DFT results

- MoP2 (C2/m), +1% uniaxial strain along [010]: DFT-PBEsol longest distance from P to its first shell of neighbours 2.752 Å, mean transverse strain -0.164 %
- monoclinic Br1 Mn2 P1 (Cm, #8), uniaxially strained by +2% along [100]: DFT-PBE longest distance from P to its first shell of neighbours 2.481 Å, mean transverse strain -0.525 %
- monoclinic ordered In₀.₅Ga₀.₅P (Cm, #8), uniaxially strained by +1.5% along [100]: DFT-PBE longest distance from P to its first shell of neighbours 2.576 Å, mean transverse strain -0.375 %
- monoclinic Mn1 P1 S3 (C2/m, #12), +2.4% equibiaxial strain in (001): rev-vdW-DF2 longest distance from P to its first shell of neighbours 2.201 Å, strain normal to the (001) plane -0.961 %
- orthorhombic ordered AlAs₀.₁₂₅P₀.₁₂₅Sb₀.₇₅ (Amm2, #38): DFT-r2SCAN longest distance from P to its first shell of neighbours 2.458 Å
- monoclinic Ga6 N5 P1 (Cm, #8), uniaxially strained by +1.5% along [010]: DFT-PBEsol longest distance from P to its first shell of neighbours 2.264 Å, mean transverse strain -0.360 %
- orthorhombic P2 W1 (Cmc2₁, #36), +0.5% equibiaxial strain in (100): DFT-PBE longest distance from P to its first shell of neighbours 2.176 Å, strain normal to the (100) plane -0.318 %
- monoclinic ordered GaP₀.₂₅As₀.₂₅Sb₀.₅ (Pm, #6), uniaxially strained by +1.2% along [100]: DFT-PBE longest distance from P to its first shell of neighbours 2.474 Å, mean transverse strain -0.351 %
- monoclinic As1 La1 P2 (C2/m, #12), +3% equibiaxial strain in (010): DFT-PBEsol longest distance from P to its first shell of neighbours 2.417 Å, strain normal to the (010) plane -2.357 %
- TaNb3P4 (C2), -1% uniaxial strain along [100]: DFT-PBEsol longest distance from P to its first shell of neighbours 2.527 Å, mean transverse strain 0.272 %
- monoclinic C1 Cl2 P2 Sr2 (C2/m, #12), -3% equibiaxial strain in (001): DFT-PBE longest distance from P to its first shell of neighbours 1.643 Å, strain normal to the (001) plane 3.693 %
- monoclinic ordered Ga₀.₇₅Al₀.₂₅P (Cm, #8), -1.5% equibiaxial strain in (001): DFT-PBE longest distance from P to its first shell of neighbours 2.383 Å, strain normal to the (001) plane 1.043 %